Computed values

monoclinic Ag2Al2TeSe3 in #5; r2SCAN+rVV10; elastic constant C46 -2.8 GPa
tetragonal BaMg2PtGa in #107; r2SCAN; 4p orbital population per Ga atom (occupied states) 3.1; DOS-weighted average of E − EF over occupied Ga 4p states -1.78 eV
tetragonal LaY2Ni in #123; r2SCAN; partial DOS of La 5d states at EF per eV and La atom 1.64; partial DOS of La 4f states at EF per eV and La atom 0.17; partial DOS of Y 4d states at EF per eV and Y atom 0.81; partial DOS of Ni 3d states at EF per eV and Ni atom 0.49
trigonal LaY3Al8 in #156; r2SCAN; absorption cross section per particle volume (C_abs/V) for a small sphere immersed in water, 400 to 700 nm 11 μm²/μm³; absorption cross section per particle volume (C_abs/V) for a small sphere immersed in water, 700 to 1350 nm 4.8 μm²/μm³